PET-OMat-S (machine-learned potential) run on MnFe5Al3 in Fmm2 (remark: doubtful: the cell and its end members may not have kept one structure) finished: ΔH_mix relative to Mn2Al (I4/mmm) and Fe2Al (I4/mmm) = 50.63 meV per atom